According to optB88-vdW//rev-vdW-DF2, CCHCHC adsorbed on Rh(211) already carrying 5.6 O adatoms per square nanometre (surface cell area 1.07 nm²) (remark: the same calculation in rev-vdW-DF2 missed its lab check on clean surfaces; the layer rearranges into a higher form than its reference, and a lower one may exist; the search may have missed a lower arrangement of the layer) has an E_f (vs. CH₄(g), H₂(g)) of 4.65 eV and a change in adsorption energy relative to the clean surface (positive = weaker binding) of 0.75 eV.

According to optB88-vdW//rev-vdW-DF2, H adatom on Ir(211) at an hfac precoverage of 1.6×10¹⁴ cm⁻² (1.82 nm² cell, hfac: hexafluoroacetylacetonate) (remark: the same calculation in rev-vdW-DF2 missed its lab check on clean surfaces) has an E_f [reference species: H₂(g)] of -0.68 eV.

According to rev-vdW-DF2, CH₃O adsorbed on Mo(110) already carrying 5.3 Cl adatoms per square nanometre (surface cell area 1.12 nm²) (remark: this method missed its lab check on clean surfaces) has a formation energy taking CH₄(g), H₂O(g) and H₂(g) as reference states of -0.12 eV and a change in adsorption energy relative to the clean surface (positive = weaker binding) of 0.41 eV.

At the rev-vdW-DF2 level, Al(acac) adsorbed on Al-terminated NiAl(100) (acac: acetylacetonate) (remark: this method missed its lab check) shows an E_form using solid Al and CH₄, H₂O and H₂ gases as references of 1.87 eV.

At the rev-vdW-DF2 level, atomic carbon on the silicon-terminated (112) face of tetragonal WSi₂ precovered with oxygen at 12.1 atoms/nm² (surface cell area 1.24 nm²) (remark: this method missed its lab check on clean surfaces; the surface itself rearranges; the layer rearranges into a higher form than its reference, and a lower one may exist; may include a further rebuilding of the surface) shows an E_f (vs. CH₄(g), H₂(g)) of 2.37 eV and a change in adsorption energy relative to the clean surface (positive = weaker binding) of 0.23 eV.

At the HSE level, interstitial Zn near the interface of amorphous SiO₂ on amorphous InGaZnO₄ (model 2) (0.0 Å into the amorphous InGaZnO4 from interface 1, bonded to 4 O at charge +2, Fermi level at the VBM of amorphous InGaZnO4, against hcp Zn) (remark: one site in one model; includes a wider rearrangement of the stack; the defect moves or rebonds away from this site; not converged with the cell's size; a hybrid's energy for a metal is a doubtful reference; not checked against measurements) shows a formation energy, charge state +2 of -4.87 eV.

According to r²SCAN, a-Ga₂O₃:Cl_i (relative to ½Cl₂ with E_F at the conduction band minimum, for a site whose q = -1 configuration is chloride, Cl bridging two Ga atoms at 2.37 and 2.46 Å) (remark: a learned potential made the glass; not checked against measurements; one site in one model; includes a lasting rearrangement of the glass) has a formation energy of the defect in the -1 charge state of -1.39 eV.

According to HISS, a Si vacancy near the interface of HfO2/SiO2 on Si0.75Ge0.25(001) strained to Si (3.1 Å into the Si0.75Ge0.25 from interface 4, the lower (001) face of Si0.75Ge0.25 against SiO2, at a site bonded to 2 Ge + 2 Si, Fermi level at the VBM of Si0.75Ge0.25, against Si) (remark: one site in one model; a nearby site is lower; a lower state of another sort isn't counted; not converged with the cell's size; not checked against measurements) has a formation energy, charge state +1 of 3.99 eV.

At the HSE level, an O interstitial near the SiO₂/GaN(11̄00) interface (0.5 Å into the amorphous SiO2 from interface 1, bonded to 2 Si at charge 0, bonded to 2 Si at charge -2, Fermi level at the VBM of GaN, against O2 molecules) (remark: one site in one model; the defect moves or rebonds away from this site; not converged with the cell's size; not checked against measurements) shows a formation energy, charge state -2 of 4.47 eV.

According to HISS, substitutional nitrogen (N_O) near the interface in an amorphous HfO₂-on-InGaZn₄O₇ stack, both layers amorphous (6.5 Å into the amorphous InGaZn4O7 from interface 2, at a site bonded to 1 Ga + 1 In + 2 Zn, Fermi level at the VBM of amorphous InGaZn4O7, against N2 molecules and O2 molecules) (remark: one site in one model; includes a wider rearrangement of the stack; not converged with the cell's size; an unsure charge correction; not checked against measurements) has a formation energy, charge state +5 of -7.69 eV, a formation energy, charge state +4 of -4.60 eV and a formation energy, charge state +3 of -2.27 eV.

According to RPBE//rev-vdW-DF2, SiHCl₂ on Si-terminated Mo₃Si(110) with 3.7 preadsorbed N(CH₃)₂ per nm² (surface cell area 1.35 nm²) (remark: the same calculation in rev-vdW-DF2 missed its lab check on clean surfaces; the search may have missed a lower arrangement of the layer) has a formation energy taking HCl(g), SiH₄(g) and H₂(g) as reference states of -1.16 eV and a change in adsorption energy relative to the clean surface (positive = weaker binding) of 0.86 eV.

According to HSE, interstitial Zn near the interface of amorphous Al2O3 on amorphous InGaZn4O7 (5.5 Å into the amorphous Al2O3 from interface 1, bonded to 4 O at charge +2, Fermi level at the VBM of amorphous InGaZn4O7, against hcp Zn) (remark: one site in one model; includes a wider rearrangement of the stack; the defect moves or rebonds away from this site; not converged with the cell's size; a hybrid's energy for a metal is a doubtful reference; not checked against measurements) has a formation energy, charge state +2 of -4.89 eV.